When a neutral Te vacancy (site 3 of 4) in Cd4Hg3Se3Te4 [Cm] (42-atom cell, from the pure elements) is calculated with DFT (PBEsol) (remark: doubtful: it relaxed to a cell whose proportions differ from the given one's by over 8%), the formation energy is 1.45 eV. We ran r2SCAN meta-GGA on a neutral Sc-on-Bi antisite (Sc_Bi) in scandium titanium bismuth antimonide Sc2Ti2BiSb [I4mm, #107] (pure-element reservoirs, 30-atom supercell) and found that its formation energy is 3.15 eV. When a neutral Ga monovacancy (V_Ga) (site 4 of 6) in indium gallium aluminum phosphide InGa6AlP8 [P1, #1] (pure-element reservoirs, 32-atom supercell) is calculated with DFT (PBEsol), the formation energy is 2.76 eV. When neutral Ar in an interstitial position (Ar_i) in titanium aluminum antimonide Ti10Al3Sb3 [P-62m, #189] (pure-element reservoirs, 32-atom supercell) is calculated with HSE06 hybrid DFT (remark: doubtful: it includes the strain energy of another functional's geometry), the formation energy is 4.50 eV. We ran PET-OMAD-S (machine-learned potential) on a neutral H interstitial in Ba2GeNAs [P21/m] (40-atom cell, from the pure elements) and found that its formation energy is -0.28 eV. We ran r2SCAN+SOC on neutral interstitial Sn (Sn_i) in thallium tin chloride TlSnCl3 [P-1, #2] (pure-element reservoirs, 30-atom supercell) (remark: doubtful: it includes the strain energy of another functional's geometry) and found that its formation energy is 1.73 eV. We ran PET-MAD-S 1.6 (machine-learned potential) on neutral interstitial In (In_i) in In2AlAsSb2 [I-4m2, #119] (pure-element reservoirs, 30-atom supercell) and found that its formation energy is 1.57 eV. We ran DFT (PBEsol) on neutral H in an interstitial position (H_i) in intermetallic LaGa6Al [P4/mmm, #123] (pure-element reservoirs, 32-atom supercell) and found that its formation energy is 0.65 eV. We ran HSE06 hybrid DFT on neutral interstitial Se (Se_i) in cobalt silver selenide Co4AgSe8 [I-4m2, #119] (pure-element reservoirs, 26-atom supercell) (remark: doubtful: it includes the strain energy of another functional's geometry) and found that its formation energy is 0.13 eV. When a neutral C monovacancy (v_C) (site 1 of 2) in Zr4VC2N3 [Imm2, #44] (pure-element reservoirs, 30-atom supercell) is calculated with HSE06 hybrid DFT (remark: doubtful: it includes the strain energy of another functional's geometry), the formation energy is 0.78 eV. When a neutral Pd monovacancy (V_Pd) in intermetallic La4RhPd [P4/mcc, #124] (pure-element reservoirs, 24-atom supercell) is calculated with DFT (PBEsol), the formation energy is 1.74 eV. When a neutral Al monovacancy (V_Al) (5-fold site) in intermetallic La2CuGa4Al3 [P-4m2, #115] (pure-element reservoirs, 30-atom supercell) is calculated with HSE06 hybrid DFT (remark: doubtful: it includes the strain energy of another functional's geometry), the formation energy is 0.22 eV. We ran DFT (PBEsol) on a neutral Ir monovacancy (V_Ir) (next to 1 Co and 11 Ir) in intermetallic Ir8Co [I4/mmm, #139] (supercell of 27 atoms, under iridium-rich conditions) and found that its formation energy is 2.18 eV. When a neutral O vacancy (site 2 of 4) in CaPbSn2O6 [Amm2] (30-atom cell, from the pure elements) is calculated with r2SCAN meta-GGA, the formation energy is 3.57 eV. When a neutral Ge monovacancy (V_Ge) (site 2 of 7) in Ge7Si4C [Cm, #8] (pure-element reservoirs, 36-atom supercell) is calculated with DFT (PBEsol), the formation energy is 1.90 eV. When a neutral Se monovacancy (V_Se) (site 4 of 8) in ordered Cd0.625Zn0.375Se [P3m1, #156] (pure-element reservoirs, 48-atom supercell) is calculated with MACE-MPA-0 (machine-learned potential), the formation energy is 2.58 eV.